Relaxed structures from a DFT study of an ordered monolayer of the thiol C6H6S (R-SH → RS* + H*, R = phenyl, H* on a surface anion) on bare RuO2(110)

They can include metastable forms, forms that only their symmetry keeps from distorting, and reference structures, such as a clean host or a free molecule. Many lattices were held, and may come from another functional. Learned potentials proposed many of the starting structures, and made any amorphous part.

A slab (12 C, 12 H, 24 O, 12 Ru and 2 S atoms), relaxed in rev-vdW-DF2 with the first 12 atoms held:
62
Lattice="5.1393 -3.4846 0 3.544 5.2269 0 0 0 36" pbc="T T F"
O 2.57 -1.742 1
O 0 0 1
Ru 3.855 -2.614 2.229
O 4.937 -1.017 2.229
Ru 1.285 -0.871 2.229
O 2.367 0.725 2.229
Ru 4.342 0.871 2.229
O 6.316 1.017 2.229
Ru 1.772 2.613 2.229
O 3.747 2.759 2.229
O 2.57 -1.742 3.457
O 0 0 3.457
O 4.343 0.872 4.165
O 1.773 2.616 4.165
Ru 5.137 -3.482 5.378
Ru 2.57 -1.738 5.378
O 4.544 -1.597 5.383
Ru 5.628 0.001 5.415
O 1.972 0.147 5.384
O 6.709 1.603 5.387
Ru 3.059 1.744 5.418
O 4.141 3.343 5.388
O 4.342 0.867 6.668
O 1.776 2.616 6.665
O 5.139 -3.476 7.304
O 2.568 -1.726 7.303
Ru 3.851 -2.599 8.496
Ru 1.281 -0.86 8.501
O 4.939 -1.031 8.615
O 2.383 0.714 8.639
O 6.341 1.034 8.606
O 3.762 2.766 8.617
Ru 4.376 0.893 8.686
Ru 1.773 2.587 8.677
O 5.127 -3.463 9.814
O 6.093 3.489 9.822
H 2.975 -1.1 10.441
H 8.232 1.13 10.432
S 6.926 -0.557 10.992
S 4.429 0.531 11.028
H 1.2 0.022 11.438
H 6.665 2.442 11.541
C 1.207 0.543 12.39
C 4.976 1.454 12.445
C 1.489 1.916 12.414
C 6.127 2.256 12.465
H 4.229 4.031 13.531
C 0.937 -0.136 13.574
H 3.954 -1.833 13.659
C 6.706 -0.906 13.654
H 6.983 0.148 13.69
H 3.473 0.483 13.661
C 4.335 1.151 13.658
C 6.606 2.766 13.668
C 0.989 0.528 14.805
C 1.313 1.883 14.839
C 4.827 1.66 14.863
C 5.966 2.465 14.875
H 0.778 -0.017 15.729
H 6.516 -1.067 15.79
H 4.316 1.404 15.795
H 6.359 2.859 15.816

A slab (12 C, 12 H, 24 O, 12 Ru and 2 S atoms), relaxed in rev-vdW-DF2 with the first 12 atoms held:
62
Lattice="5.1393 -3.4846 0 3.544 5.2269 0 0 0 36" pbc="T T F"
O 2.57 -1.742 1
O 0 0 1
Ru 3.855 -2.614 2.229
O 4.937 -1.017 2.229
Ru 1.285 -0.871 2.229
O 2.367 0.725 2.229
Ru 4.342 0.871 2.229
O 6.316 1.017 2.229
Ru 1.772 2.613 2.229
O 3.747 2.759 2.229
O 2.57 -1.742 3.457
O 0 0 3.457
O 4.348 0.878 4.168
O 1.778 2.621 4.167
Ru 5.14 -3.477 5.375
Ru 2.571 -1.735 5.375
O 4.545 -1.592 5.372
Ru 5.631 0.004 5.42
O 1.976 0.151 5.373
O 6.712 1.606 5.396
Ru 3.061 1.746 5.423
O 4.143 3.348 5.398
O 4.343 0.867 6.679
O 1.778 2.616 6.669
O 5.171 -3.422 7.297
O 2.592 -1.689 7.299
Ru 3.874 -2.562 8.491
Ru 1.306 -0.816 8.492
O 4.959 -1.001 8.646
O 6.364 1.063 8.579
O 3.787 2.798 8.595
O 2.409 0.744 8.672
Ru 4.397 0.917 8.701
Ru 1.797 2.619 8.681
O 5.152 -3.428 9.808
O 6.084 3.495 9.828
H 5.548 2.768 10.221
H 8.27 1.179 10.448
S 6.967 -0.488 10.983
S 4.522 0.577 11.069
H 1.359 0.071 11.395
H 6.845 2.578 11.625
C 1.321 0.586 12.35
C 1.572 1.964 12.398
C 5.11 1.537 12.464
C 6.265 2.339 12.514
C 1.052 -0.107 13.526
H 4.357 4.057 13.473
C 6.785 -0.871 13.645
H 4.068 -1.763 13.742
H 7.052 0.185 13.695
H 3.584 0.571 13.651
C 4.449 1.235 13.669
C 6.722 2.834 13.734
C 1.088 0.542 14.766
C 1.403 1.899 14.821
C 4.922 1.727 14.888
C 6.067 2.521 14.928
H 0.877 -0.017 15.681
H 6.601 -1.065 15.781
H 4.391 1.464 15.807
H 6.447 2.903 15.879

A slab (12 C, 12 H, 24 O, 12 Ru and 2 S atoms), relaxed in rev-vdW-DF2 with the first 12 atoms held:
62
Lattice="5.1393 -3.4846 0 3.544 5.2269 0 0 0 36" pbc="T T F"
O 2.57 -1.742 1
O 0 0 1
Ru 3.855 -2.614 2.229
O 4.937 -1.017 2.229
Ru 1.285 -0.871 2.229
O 2.367 0.725 2.229
Ru 4.342 0.871 2.229
O 6.316 1.017 2.229
Ru 1.772 2.613 2.229
O 3.747 2.759 2.229
O 2.57 -1.742 3.457
O 0 0 3.457
O 4.342 0.87 4.157
O 1.773 2.615 4.157
Ru 2.571 -1.74 5.387
O 4.544 -1.6 5.386
Ru 5.627 0 5.401
O 1.972 0.144 5.386
O 6.71 1.601 5.387
Ru 3.057 1.743 5.402
O 4.142 3.342 5.386
Ru 3.543 5.226 5.387
O 4.339 0.871 6.647
O 1.775 2.614 6.646
O 0.008 0.003 7.317
O 6.108 3.487 7.317
Ru 3.856 -2.61 8.512
Ru 1.286 -0.868 8.526
O 4.925 -1.034 8.582
Ru 6.896 -0.889 8.639
O 2.367 0.72 8.615
Ru 4.36 0.894 8.64
O 6.331 1.039 8.581
O 3.75 2.77 8.615
O 5.165 -3.44 9.859
O 6.091 3.446 9.86
H 3.019 -1.133 10.44
H 8.238 1.139 10.441
S 6.831 -0.404 10.927
S 4.431 0.411 10.932
H 5.65 3.005 11.947
H 0.447 0.505 11.953
C 6.672 -1.199 12.496
C 4.605 1.204 12.502
C 0.841 1.101 12.779
C 5.279 2.402 12.777
H 3.634 -0.525 13.315
H 7.684 0.513 13.296
C 7.18 -0.419 13.547
C 4.123 0.417 13.559
C 0.654 0.734 14.114
C 5.473 2.773 14.11
H 2.445 -1.523 14.344
H 3.661 5.044 14.355
C 4.317 0.802 14.88
C 1.856 2.683 14.87
C 1.148 1.517 15.159
C 5.007 1.981 15.161
H 3.943 0.169 15.69
H 2.25 3.309 15.676
H 0.984 1.212 16.196
H 5.176 2.29 16.196

A slab (12 C, 12 H, 36 O, 18 Ru and 2 S atoms), relaxed in rev-vdW-DF2 with the first 18 atoms held:
80
Lattice="-1.5952 8.7116 0 -6.1137 -3.4846 0 0 0 36" pbc="T T F"
O 0 0 1
O -2.569 1.742 1
O -5.139 3.484 1
O -6.316 -1.017 2.229
Ru -4.341 -0.871 2.229
O -2.367 -0.726 2.229
Ru -1.285 0.871 2.229
O -4.937 1.017 2.229
Ru -3.854 2.613 2.229
O -2.772 4.21 2.229
Ru -6.424 4.356 2.229
Ru -0.797 4.356 2.229
O -5.341 5.952 2.229
Ru -3.367 6.098 2.229
O -1.393 6.244 2.229
O 0 0 3.457
O -2.569 1.742 3.457
O -5.139 3.484 3.457
O -4.329 -0.861 4.142
O -6.906 0.883 4.142
O -3.367 6.105 4.143
Ru -6.109 -3.478 5.401
Ru -3.052 -1.734 5.392
O -1.966 -0.139 5.393
Ru -5.606 -0.004 5.371
O -4.53 1.607 5.402
Ru -2.559 1.747 5.4
O -0.589 1.889 5.376
O -7.107 3.352 5.4
Ru -5.135 3.492 5.399
O -3.164 3.63 5.386
Ru -2.094 5.244 5.375
O -5.736 5.377 5.385
O -4.346 -0.88 6.642
O -6.908 0.864 6.577
O -3.383 6.098 6.638
O -6.09 -3.458 7.337
O -2.543 1.749 7.334
O -5.117 3.528 7.338
Ru -6.887 0.885 8.462
O -1.354 6.245 8.539
O -6.309 -0.996 8.645
Ru -4.327 -0.854 8.647
O -2.331 -0.72 8.62
Ru -1.264 0.886 8.58
O -4.94 1.041 8.553
Ru -3.847 2.644 8.571
O -2.726 4.217 8.562
Ru -6.386 4.383 8.591
Ru -3.333 6.103 8.647
O -5.31 5.989 8.707
O -5.108 3.501 9.69
O -2.559 1.793 9.883
O -7.68 5.233 9.923
H -3.012 1.128 10.491
H -1.988 8.007 10.494
S -4.082 -0.535 10.94
S -2.683 6.049 10.945
H -0.512 1.714 11.431
H -5.131 4.514 11.509
C -5.509 0.036 11.799
C -0.489 2.655 11.98
C -4.97 5.237 12.312
C -3.863 6.099 12.253
H -4.614 1.933 12.365
C -5.448 1.244 12.522
C -1.485 2.976 12.901
H -2.322 2.288 13.049
H -2.789 7.695 13.248
C -3.643 7.014 13.301
C -6.447 1.548 13.444
H -6.731 4.671 13.405
C -5.858 5.327 13.383
C -1.403 4.154 13.647
H -6.385 2.477 14.015
C -2.937 -1.623 14.37
H -2.181 4.398 14.374
C -5.652 6.251 14.411
H -4.767 -2.387 15.237
H -2.767 -0.893 15.165

A slab (12 C, 12 H, 36 O, 18 Ru and 2 S atoms), relaxed in rev-vdW-DF2 with the first 18 atoms held:
80
Lattice="7.7089 -5.2269 0 3.544 5.2269 0 0 0 36" pbc="T T F"
O 5.139 -3.485 1
O 2.57 -1.742 1
O 0 0 1
Ru 6.424 -4.356 2.229
O 7.507 -2.76 2.229
Ru 3.855 -2.614 2.229
O 4.937 -1.017 2.229
Ru 1.285 -0.871 2.229
Ru 6.911 -0.871 2.229
O 8.886 -0.725 2.229
O 2.367 0.725 2.229
Ru 4.342 0.871 2.229
O 6.316 1.017 2.229
Ru 1.772 2.613 2.229
O 3.747 2.759 2.229
O 5.139 -3.485 3.457
O 2.57 -1.742 3.457
O 0 0 3.457
O 9.486 -2.595 4.142
O 6.928 -0.855 4.143
O 4.354 0.887 4.14
Ru 5.15 -3.473 5.402
O 7.121 -3.329 5.383
Ru 2.58 -1.727 5.401
Ru 8.205 -1.73 5.393
O 4.551 -1.59 5.377
O 9.292 -0.132 5.412
Ru 0.012 0.013 5.403
Ru 5.65 0.002 5.372
O 1.981 0.156 5.369
O 6.722 1.613 5.409
Ru 3.05 1.766 5.37
O 4.152 3.356 5.402
O 9.478 -2.614 6.636
O 6.908 -0.877 6.645
O 4.341 0.872 6.572
O 5.183 -3.431 7.35
O 2.609 -1.686 7.333
O 0.054 0.051 7.337
Ru 4.369 0.906 8.459
O 6.314 1.074 8.532
O 3.817 2.782 8.533
Ru 6.447 -4.298 8.59
Ru 3.903 -2.586 8.587
Ru 1.324 -0.829 8.567
Ru 6.962 -0.823 8.65
O 8.956 -0.703 8.558
O 2.421 0.741 8.594
Ru 1.826 2.636 8.632
O 7.557 -2.716 8.699
O 4.964 -0.954 8.666
O 5.154 -3.452 9.736
O 2.6 -1.717 9.931
O 0.025 0.027 9.891
H 3.147 4.553 10.478
H 5.719 2.904 10.578
S 7.413 -0.338 10.824
S 2.433 2.643 10.941
H 4.628 -1.166 11.122
H 7.468 -3.732 11.418
C 6.07 0.338 11.714
C 4.819 -0.307 11.767
C 7.749 -3.121 12.275
C 8.983 -2.448 12.262
H 7.29 1.95 12.499
C 6.321 1.446 12.554
H 2.889 -0.384 12.714
C 3.86 0.117 12.686
H 5.94 -3.524 13.366
C 6.896 -2.993 13.372
C 9.345 -1.652 13.366
H 10.296 -1.112 13.35
C 5.351 1.856 13.467
C 4.129 1.179 13.551
H 5.555 2.705 14.126
H 3.375 1.5 14.272
C 7.251 -2.192 14.46
C 8.481 -1.523 14.451
H 6.573 -2.082 15.309
H 8.765 -0.889 15.294

A slab (12 C, 12 H, 36 O, 18 Ru and 2 S atoms), relaxed in rev-vdW-DF2 with the first 18 atoms held:
80
Lattice="-1.5952 8.7116 0 -6.1137 -3.4846 0 0 0 36" pbc="T T F"
O 0 0 1
O -2.569 1.742 1
O -5.139 3.484 1
O -6.316 -1.017 2.229
Ru -4.341 -0.871 2.229
O -2.367 -0.726 2.229
Ru -1.285 0.871 2.229
O -4.937 1.017 2.229
Ru -3.854 2.613 2.229
O -2.772 4.21 2.229
Ru -6.424 4.356 2.229
Ru -0.797 4.356 2.229
O -5.341 5.952 2.229
Ru -3.367 6.098 2.229
O -1.393 6.244 2.229
O 0 0 3.457
O -2.569 1.742 3.457
O -5.139 3.484 3.457
O -0.798 4.348 4.146
O -3.378 6.088 4.146
O -4.348 -0.878 4.151
Ru -3.066 -1.739 5.398
O -1.969 -0.154 5.373
Ru -5.623 -0.008 5.401
Ru -0.003 0.004 5.398
O -4.544 1.591 5.375
Ru -2.573 1.727 5.4
O -0.607 1.884 5.402
O -7.119 3.345 5.366
Ru -5.142 3.478 5.376
O -3.168 3.612 5.395
Ru -2.084 5.222 5.372
O -5.74 5.365 5.401
O -0.797 4.347 6.611
O -3.364 6.103 6.598
O -4.358 -0.881 6.674
O -6.112 -3.44 7.336
O -2.642 1.589 7.334
O -5.186 3.421 7.295
O -2.897 4.004 8.347
Ru -6.36 4.374 8.543
O -1.34 6.33 8.469
Ru -1.326 0.809 8.575
Ru -4.005 2.465 8.55
Ru -1.009 4.389 8.598
O -5.261 5.932 8.623
Ru -3.252 5.946 8.581
O -6.426 -1.017 8.694
Ru -4.391 -0.931 8.678
O -2.33 -0.844 8.688
O -5.106 0.923 8.726
O -5.11 3.506 9.687
O -2.683 1.651 9.89
O -7.667 5.198 9.871
H -3.086 0.95 10.475
H -5.66 -2.955 10.568
S -2.313 4.976 10.693
S -3.998 -1.01 11.006
H -0.886 2.251 11.102
H -5.637 1.915 11.423
C -1.523 6.144 11.756
C -6.249 2.643 11.954
C -0.486 2.603 12.053
C -5.23 -0.625 12.208
H -3.4 7.063 12.315
C -2.319 7.057 12.471
C -5.659 3.569 12.817
H -4.572 3.579 12.928
H -2.427 2.617 12.971
C -1.363 2.821 13.117
C -1.722 7.967 13.338
C -4.759 -0.138 13.446
C -6.444 4.495 13.504
H -3.692 0.07 13.569
H -0.745 -0.019 13.873
H -5.978 5.231 14.163
C -0.895 3.303 14.34
C -5.643 0.083 14.497
H -1.588 3.484 15.163
H -5.266 0.474 15.445

A slab (6 C, 6 H, 24 O, 12 Ru and 1 S atoms), relaxed in rev-vdW-DF2 with the first 12 atoms held:
49
Lattice="0.9744 6.9692 0 -5.1393 3.4846 0 0 0 36" pbc="T T F"
O 0 0 1
O -2.569 1.742 1
Ru -1.285 0.871 2.229
O -0.202 2.467 2.229
Ru -3.854 2.613 2.229
O -2.772 4.21 2.229
Ru -0.797 4.356 2.229
Ru -3.367 6.098 2.229
O -1.393 6.244 2.229
O -3.962 7.986 2.229
O 0 0 3.457
O -2.569 1.742 3.457
O -0.796 4.357 4.135
O -3.365 6.103 4.13
Ru -2.567 1.746 5.407
O -0.597 1.883 5.391
Ru -5.138 3.486 5.415
O -3.168 3.628 5.391
Ru -2.096 5.24 5.36
O -0.996 6.832 5.398
Ru -4.636 6.961 5.361
O -3.563 8.572 5.399
O -0.796 4.358 6.564
O -3.375 6.091 6.622
O -2.562 1.75 7.344
O -5.129 3.5 7.37
Ru -0.786 4.36 8.442
Ru -1.284 0.875 8.631
O -0.213 2.498 8.633
Ru -3.848 2.62 8.627
O -2.732 4.21 8.603
Ru -3.369 6.097 8.629
O -1.385 6.223 8.589
O -3.974 7.984 8.587
O -5.116 3.516 9.71
O -1.608 8.695 9.989
H -2.065 7.983 10.524
S -3.183 6.13 10.936
C -4.643 6.764 11.71
H -4.013 8.846 11.677
H -0.375 1.316 11.901
C 0.381 4.645 12.033
C -0.471 2.371 12.169
C -0.675 5.078 12.835
C -1.529 2.821 12.959
H -0.758 6.138 13.09
H -2.283 2.11 13.308
C -1.627 4.17 13.304
H -2.456 4.518 13.925

A slab (6 C, 6 H, 24 O, 12 Ru and 1 S atoms), relaxed in rev-vdW-DF2 with the first 12 atoms held:
49
Lattice="5.1393 -3.4846 0 3.544 5.2269 0 0 0 36" pbc="T T F"
O 2.57 -1.742 1
O 0 0 1
Ru 3.855 -2.614 2.229
O 4.937 -1.017 2.229
Ru 1.285 -0.871 2.229
O 2.367 0.725 2.229
Ru 4.342 0.871 2.229
O 6.316 1.017 2.229
Ru 1.772 2.613 2.229
O 3.747 2.759 2.229
O 2.57 -1.742 3.457
O 0 0 3.457
O 4.336 0.861 4.133
O 1.765 2.602 4.137
O 4.535 -1.608 5.405
Ru 5.609 0.005 5.366
O 1.964 0.133 5.407
O 6.707 1.595 5.384
Ru 3.067 1.723 5.365
Ru 8.676 1.734 5.405
O 4.137 3.336 5.383
Ru 6.108 3.478 5.41
O 6.91 -0.871 6.57
O 4.347 0.872 6.627
O 8.651 1.702 7.346
O 6.08 3.442 7.366
Ru 6.874 -0.905 8.45
O 4.927 -1.058 8.543
O 2.316 0.719 8.585
Ru 4.304 0.829 8.648
Ru 7.366 2.579 8.626
O 3.684 2.722 8.616
Ru 4.796 4.318 8.622
O 6.302 0.954 8.666
O 6.089 3.463 9.699
O 5.172 -3.433 9.996
H 3.207 4.729 10.721
S 4.039 0.643 10.926
H 6.111 -1.36 11.48
C 5.62 0.745 11.711
C 6.434 -0.389 11.875
H 5.422 2.868 12.08
C 6.033 1.98 12.245
C 2.491 3.204 12.597
H 3.106 2.315 12.735
C 7.235 2.079 12.945
C 8.034 0.946 13.131
H 4.008 -2.177 13.335
H 3.831 4.503 13.69

A slab (6 C, 6 H, 24 O, 12 Ru and 1 S atoms), relaxed in rev-vdW-DF2 with the first 12 atoms held:
49
Lattice="0.9744 6.9692 0 -5.1393 3.4846 0 0 0 36" pbc="T T F"
O 0 0 1
O -2.569 1.742 1
Ru -1.285 0.871 2.229
O -0.202 2.467 2.229
Ru -3.854 2.613 2.229
O -2.772 4.21 2.229
Ru -0.797 4.356 2.229
Ru -3.367 6.098 2.229
O -1.393 6.244 2.229
O -3.962 7.986 2.229
O 0 0 3.457
O -2.569 1.742 3.457
O -0.794 4.362 4.137
O -3.362 6.108 4.131
Ru -2.564 1.751 5.405
O -0.594 1.887 5.39
Ru -5.135 3.49 5.412
O -3.165 3.632 5.386
Ru -2.092 5.244 5.363
O -0.993 6.836 5.401
Ru -4.633 6.967 5.364
O -3.559 8.576 5.4
O -0.796 4.358 6.568
O -3.375 6.091 6.627
O -2.558 1.763 7.343
O -5.118 3.504 7.363
Ru -0.787 4.371 8.447
Ru -1.275 0.88 8.615
O -0.208 2.505 8.627
Ru -3.846 2.627 8.628
O -2.732 4.222 8.628
Ru -3.37 6.11 8.63
O -1.381 6.235 8.57
O -3.976 7.996 8.581
O -5.117 3.522 9.705
O -1.594 8.701 9.979
H -2.031 7.954 10.491
S -3.117 6.246 10.934
H -0.884 2.471 11.184
C -4.349 7.223 11.732
C -0.559 3.34 11.753
C -3.939 8.326 12.503
H -2.891 8.637 12.489
H -2.513 3.701 12.575
C -1.468 4.019 12.565
C -1.054 5.103 13.343
C 0.279 5.518 13.3
H 0.607 6.376 13.893
H -1.773 5.633 13.971

A slab (6 C, 6 H, 24 O, 12 Ru and 1 S atoms), relaxed in rev-vdW-DF2 with the first 12 atoms held:
49
Lattice="5.1393 -3.4846 0 3.544 5.2269 0 0 0 36" pbc="T T F"
O 2.57 -1.742 1
O 0 0 1
Ru 3.855 -2.614 2.229
O 4.937 -1.017 2.229
Ru 1.285 -0.871 2.229
O 2.367 0.725 2.229
Ru 4.342 0.871 2.229
O 6.316 1.017 2.229
Ru 1.772 2.613 2.229
O 3.747 2.759 2.229
O 2.57 -1.742 3.457
O 0 0 3.457
O 4.351 0.885 4.133
O 1.78 2.626 4.135
Ru 2.577 -1.732 5.411
O 4.547 -1.591 5.386
Ru 0.008 0.011 5.407
Ru 5.62 0.019 5.365
O 1.978 0.15 5.386
O 6.72 1.611 5.405
Ru 3.077 1.742 5.363
O 4.149 3.353 5.404
O 6.908 -0.874 6.566
O 4.34 0.865 6.63
O 5.157 -3.456 7.346
O 2.586 -1.716 7.371
Ru 6.911 -0.855 8.448
Ru 3.859 -2.6 8.628
O 4.965 -1.003 8.632
Ru 1.299 -0.857 8.626
O 2.367 0.769 8.626
Ru 4.358 0.891 8.632
O 6.35 1.009 8.573
O 3.712 2.797 8.566
O 2.577 -1.729 9.721
O 0.025 0.027 10.001
H 8.294 1.181 10.67
S 4.457 1.334 10.87
H 5.26 -1.478 11.085
C 5.936 -0.86 11.675
C 5.797 0.543 11.675
H 6.568 2.415 12.44
H 1.837 0.931 12.495
C 6.664 1.326 12.463
C 1.748 2.021 12.499
C 7.62 0.707 13.272
C 2.584 2.797 13.305
H 8.283 1.321 13.886
H 3.33 2.318 13.943
